ordered Sn0.5Ge0.25Si0.25 (Pmm2, #25), -0.75% (001) biaxial strain
functional: PBEsol
mean density of states in a window of roughly ±0.2 eV centred on EF: 0.069 states/eV per atom
E_strained − E_unstrained: 0.904 meV per atom
⟨σ∥⟩ (tension positive): -0.703 GPa

Mg2Cd3S3Se2 (R3m), +3% biaxial strain in the (0001) plane, other dimensions held
functional: PET-MAD-S 1.6+D3(BJ) (machine-learned potential)
remark: without LO-TO splitting
ω_max(Γ): 356 cm⁻¹

HfV3S3Se5 (Pm, #6)
functional: r2SCAN
computed energy gap: 0.00 eV

Cs2CaBrClI2 (Immm, #71)
functional: r2SCAN
remark: doubtful
hole effective mass (harmonic mean over directions): 1.453 m_0

CoRh3As4 (Pm, #6)
functional: r2SCAN
enthalpy of formation: -0.43 eV/atom

Pt5Au (P4/mmm, #123), +2.4% equibiaxial strain in (001), other strain components zero
functional: WC
mean density of states in a window of roughly ±0.2 eV centred on EF: 1.579 states/eV per atom

Y4Ru3In (P4/mmm, #123)
functional: PET-OMat-S (machine-learned potential)
polycrystalline shear modulus in the Voigt-Reuss-Hill approximation: 38.02 GPa
Hill-averaged Young's modulus: 100.5 GPa
elastic tensor component C11: 147.2 GPa
elastic tensor component C12: 70.91 GPa
elastic tensor component C13: 68.33 GPa
elastic tensor component C33: 137.1 GPa

AgCuAl2O4 (P-6m2, #187), -3.6% equibiaxial strain in (0001), other strain components zero
functional: LDA (VWN)
computed smallest direct gap: 2.040 eV

AlLaCu (P4/nmm, #129)
functional: HSE06
computed energy gap: 0.00 eV

In4GaP3As2 (R3m)
functional: MACE-MPA-0 (machine-learned potential)
polycrystalline shear modulus in the Voigt-Reuss-Hill approximation: 25.53 GPa
Hill-averaged Young's modulus: 67.08 GPa
elastic tensor component C11: 100.8 GPa
elastic tensor component C12: 42.72 GPa
elastic tensor component C13: 35.46 GPa
elastic tensor component C33: 111.0 GPa

MgSe (Pmmn, #59)
functional: PBEsol
volume: 28.1 Å3/atom

TaGe2 (Fddd, #70)
functional: PBEsol
mean density of states in a window of roughly ±0.2 eV centred on EF: 0.380 states/eV per atom

BaAgSn (P4/nmm, #129)
functional: PBEsol
electron-phonon resistivity at 300 K: 66.5 μΩ-cm

MgCd3SeTe3 (P3m1), -1.5% uniaxial strain along [11-20]
functional: HSEsol
computed energy gap: 1.30 eV

Fe2CoMn3 (P2/m, #10)
functional: r2SCAN
remark: not the ground state; doubtful
mean density of states in a window of roughly ±0.2 eV centred on EF: 1.373 states/eV per atom

Cs4Br3I (Cmmm)
functional: HSE06
volume: 52.2 Å3/atom

Fe2Co2PtNi (P4/mmm, #123)
functional: r2SCAN
enthalpy of formation: -0.12 eV/atom

Sc2AlN3 (I4/mmm)
functional: PBEsol
remark: without LO-TO splitting
ω_max(Γ): 709 cm⁻¹

Hf4CN (Cmmm, #65)
functional: PBEsol
mean density of states in a window of roughly ±0.2 eV centred on EF: 0.481 states/eV per atom
polycrystalline shear modulus in the Voigt-Reuss-Hill approximation: 106.4 GPa
Hill-averaged Young's modulus: 270.4 GPa
isotropically averaged Drude plasma energy: 4.097 eV
directionally averaged resistivity–mean free path product: 14.04 10⁻¹⁶ Ω m²
Poisson's ratio (Hill): 0.270

ordered Ba0.5Ca0.5Cu2Si2N (Cmmm, #65)
functional: PET-OMAD-S (machine-learned potential)
remark: doubtful: the cell and its end members may not have kept one structure
mixing energy relative to CaCu2Si2N and BaCu2Si2N in the I4/mmm structure: 22.08 meV per atom

YScGe2O7 (C2, #5), -2.4% (001) biaxial strain
functional: HSE06
remark: without LO-TO splitting
ω_max(Γ): 964 cm⁻¹

BaSrCu (I4mm, #107)
functional: PET-MAD-S 1.6 (machine-learned potential)
lowest q = 0 optical phonon frequency ν_opt (minus sign if imaginary): 46.98 cm⁻¹

YAu5 (F-43m, #216)
functional: HSE06
computed energy gap: 0.00 eV

CuSc2O (R3m), +3% biaxial strain in the (0001) plane, other dimensions held
functional: HSE06
mean density of states in a window of roughly ±0.2 eV centred on EF: 0.543 states/eV per atom
average vF: 2.806 10⁵ m/s
E_strained − E_unstrained: 20.63 meV per atom
⟨σ∥⟩ (tension positive): 6.948 GPa

Mg6PtIn2 (P-62m, #189)
functional: PBEsol
remark: doubtful
mean density of states in a window of roughly ±0.2 eV centred on EF: 0.328 states/eV per atom

Zr4N (Pm-3m, #221)
functional: SCAN
volume: 18.9 Å3/atom

Cd6Te5Se (Cm)
functional: PET-MAD-S 1.6 (machine-learned potential)
enthalpy of formation: -0.60 eV/atom

ordered MoS1.25Se0.75 (Pm, #6)
functional: r2SCAN+rVV10
computed energy gap: 0.00 eV

Cs2NaWF6 (Fm-3m, #225)
functional: r2SCAN
volume: 17.1 Å3/atom

Sc4PAsBiSb (P2/m, #10)
functional: r2SCAN
lowest q = 0 optical phonon frequency ν_opt (minus sign if imaginary): 80.04 cm⁻¹

WV (Fd-3m, #227)
functional: HSE06
remark: doubtful
average vF: 5.910 10⁵ m/s

β-BeO, under uniaxial strain of -2% in the [110] direction
functional: HSE06
average Poisson strain: 0.384 %